Compound; Space group; System; Method; Remark; Result
hexagonal Co2P; -; Zn(Co) defect (4-fold site), 1/18 substitution; MACE-MPA-0 (machine-learned potential); -; ΔE_sub 1.52 eV
Sr4Zn; I4/m, no. 87; (101) surface plane, slab thickness = 7.5 Å; BEEF-vdW; doubtful: it includes the strain energy of another functional's geometry; E_surf 0.50 J m⁻²
Au6AgIn2Sb; Cm; neutral Au vacancy (next to 1 Ag, 5 Au, 3 In and 1 Sb), 30-atom cell; HSEsol; -; electronic DOS in a window of about ±0.4 eV centered on the Fermi energy 0.275 states/eV per atom
Ni7Cu3; C2/m, no. 12; -; DFT (r2SCAN); -; ΔE_f 0.05 eV atom⁻¹
B2 VRu; -; Fe(V) defect, 1/16 substitution; r2SCAN+rVV10; doubtful: the cells may be in different spin or electronic states, so their differences needn't come from the stated change; ΔE_sub -0.56 eV
Hf3TiS4Se4; -; Y substituting for Hf (site 2 of 3) in a sheet, 1 in 9; r2SCAN+D3(BJ); doubtful; work function 6.39 eV
Ca3Mg3In2Ga; P-62m, no. 189; (10-10) surface plane, slab thickness = 13.7 Å; DFT-PBEsol; doubtful; electronic DOS in a window of about ±0.2 eV centered on the Fermi energy 0.599 states/eV per atom
La6RhCo; R-3, no. 148; (10-10) surface plane, slab thickness = 9.7 Å; DFT (r2SCAN); -; "average nearest-neighbor distance ⟨d_NN⟩ 2.665 Å; separation of the film's two opposite outermost atomic planes 7.729 Å; shortest interatomic distance 2.331 Å"
YRh2As2; P4/nmm, no. 129; (100) surface plane, slab thickness = 6.2 Å; AM05; doubtful: it includes the strain energy of another functional's geometry; E_surf 1.26 J m⁻²
LiSc2RuO6; P21/c; Ti substituting for Sc, 1 in 8; DFT (r2SCAN); not the ground state; ΔE_sub 0.85 eV
CsMnBiCl6; P312; (11-20) surface, 10.2 Å film; HISS; -; EA 3.26 eV
GeSiN2O; Pc, no. 7; Cl(O) defect (next to 1 Ge and 1 Si), 1/8 substitution; hybrid DFT (HSE06); doubtful: two programs disagree under PBEsol; ΔE_sub 5.05 eV
In2Ga4Te5Se; Cm, no. 8; 2D sheet, layer count 1; r2SCAN+D3(BJ); -; ΔE_f -0.39 eV atom⁻¹
Ti2C; I4_1/amd, no. 141; Sb(Ti) defect, 1/16 substitution; DFT-PBEsol; -; ΔE_sub 2.98 eV
Co; -; (0001) film, about 10 Å thick, with Fe for the outermost Co; DFT-PBEsol; -; work function 5.12 eV
IrRh3; I4/mmm; (100) surface, 5.7 Å film; hybrid DFT (HSE06); -; electronic DOS in a window of about ±0.2 eV centered on the Fermi energy 1.022 states/eV per atom
CsPbIrH6; P3m1, no. 156; V(Cs)^{0} defect, calculated in a cell of 72 atoms; DFT (r2SCAN); -; "average outward breathing displacement of the defect's nearest neighbours -0.046 Å; maximum host-atom displacement Δr_max 0.880 Å"
ScInCrWO8; P3m1, no. 156; -; vdW-DF-cx; doubtful; average electron effective mass 2.15 m_0
BaAg2BSe4; I-42m, no. 121; (100) surface plane, slab thickness = 17.0 Å; DFT-PBEsol; -; electronic DOS in a window of about ±0.2 eV centered on the Fermi energy 0.374 states/eV per atom
Ca2MgPd3Sb4; P-4m2; Cd substituting for Ca, 1 in 8; hybrid DFT (HSE06); -; ΔE_sub 2.89 eV
La4BiAs2; P2_1/m, no. 11; Pb(As) defect, 1/8 substitution; hybrid DFT (HSE06); -; ΔE_sub 2.36 eV
Ru2Co2NiAl5; R-3m, no. 166; -; DFT-PBEsol; -; calculated E_gap 0.00 eV
Rb2KOCl; Cmcm, no. 63; V(Rb)^{0} defect, pure-element reservoirs, 30-atom supercell; SevenNet-0 (machine-learned potential); -; E_f 1.51 eV
LaSnSbO6; P312; (11-20) surface, 8.0 Å film; hybrid DFT (HSE06); -; EA 4.04 eV